Relaxed structures from a DFT study of the bcc Mo(110) / 4 atomic planes of W2N (fcc metal with ordered N in half of its octahedral holes)(001) / bcc Mo(110) junction

They can include metastable forms and reference structures, such as a clean host or a free molecule. Learned potentials proposed many of the starting structures, and made any amorphous part.

One of the parted halves (Mo40), relaxed in r2SCAN with the first 16 atoms held:
40
Lattice="4.4 0 0 0 12.6904 0 0 0 42" pbc="T T F"
Mo 2.2 0 6.5
Mo 0 1.586 6.5
Mo 2.2 3.173 6.5
Mo 0 4.759 6.5
Mo 2.2 6.345 6.5
Mo 0 7.931 6.5
Mo 2.2 9.518 6.5
Mo 0 11.104 6.5
Mo 0 0 8.737
Mo 2.2 1.586 8.737
Mo 0 3.173 8.737
Mo 2.2 4.759 8.737
Mo 0 6.345 8.737
Mo 2.2 7.931 8.737
Mo 0 9.518 8.737
Mo 2.2 11.104 8.737
Mo 2.2 -0.001 10.975
Mo 0 1.587 10.975
Mo 2.2 3.172 10.975
Mo 0 4.76 10.975
Mo 2.2 6.344 10.975
Mo 0 7.932 10.975
Mo 2.2 9.517 10.975
Mo 0 11.105 10.975
Mo 0 0 13.223
Mo 2.2 1.586 13.223
Mo 0 3.172 13.223
Mo 2.2 4.759 13.223
Mo 0 6.345 13.223
Mo 2.2 7.931 13.223
Mo 0 9.518 13.223
Mo 2.2 11.104 13.223
Mo 2.201 -0.001 15.354
Mo 0.001 1.587 15.354
Mo 2.2 3.172 15.354
Mo 0.001 4.76 15.354
Mo 2.201 6.345 15.354
Mo 0 7.932 15.354
Mo 2.201 9.518 15.355
Mo 0 11.104 15.355

One of the parted halves (Mo40N12W24), relaxed in r2SCAN with the first 16 atoms held:
76
Lattice="4.4 0 0 0 12.6904 0 0 0 42" pbc="T T F"
Mo 2.21 1.571 32.758
Mo 0.01 3.157 32.758
Mo 2.21 4.744 32.758
Mo 0.01 6.33 32.758
Mo 2.21 7.916 32.758
Mo 0.01 9.502 32.758
Mo 2.21 11.089 32.758
Mo 0.01 12.675 32.758
Mo 0.01 1.571 34.995
Mo 2.21 3.157 34.995
Mo 0.01 4.744 34.995
Mo 2.21 6.33 34.995
Mo 0.01 7.916 34.995
Mo 2.21 9.502 34.995
Mo 0.01 11.089 34.995
Mo 2.21 12.675 34.995
W 2.865 3.778 17.3
N 4.065 2.228 17.359
N 2.049 0.295 17.642
N 0.15 7.599 17.657
W 0.009 0.416 17.882
W 0.095 5.594 17.872
W 2.385 7.876 17.887
W 0.117 9.634 18.09
W 2.329 11.074 18.073
N 2.212 2.963 19.115
W 0.081 2.938 19.336
W 2.157 5.208 19.355
W 2.005 0.935 19.642
N 2.263 7.274 19.752
W 0.094 7.437 19.941
N 2.225 11.479 20.039
W 0.112 11.357 20.149
W 2.032 9.361 20.191
W 2.419 3.062 21.353
W 0.054 5.016 21.416
W 0.004 1.083 21.531
N 2.249 5.114 21.458
N 2.272 0.928 21.698
W 2.469 7.104 21.821
W 2.558 11.433 22.065
N 2.335 9.374 22.336
W 0.076 9.4 22.415
W 0.066 3.352 23.602
W 2.235 4.935 23.649
N 0.105 1.248 23.651
W 2.255 1.627 23.771
W 0.012 6.58 23.772
W 0.223 11.818 23.846
N 2.314 12.21 23.939
W 2.082 8.221 24.075
N 0.816 9.941 24.448
Mo 0.051 1.483 25.87
Mo 2.24 3.18 25.914
Mo 0.024 4.755 25.919
Mo 2.207 6.337 26.042
Mo 2.275 12.561 26.01
Mo 4.332 7.924 26.084
Mo 2.162 9.54 26.249
Mo 4.374 10.968 26.236
Mo 2.228 1.584 28.191
Mo 0.023 3.152 28.195
Mo 2.215 4.734 28.218
Mo 0.021 0.027 28.274
Mo 0.001 6.312 28.263
Mo 2.185 7.9 28.336
Mo 4.391 9.477 28.396
Mo 2.195 11.111 28.358
Mo 2.217 0.003 30.518
Mo 0.018 1.581 30.486
Mo 2.214 3.155 30.483
Mo 0.012 4.727 30.498
Mo 2.208 6.298 30.516
Mo 4.399 7.892 30.536
Mo 2.204 9.495 30.565
Mo 0.008 11.091 30.555
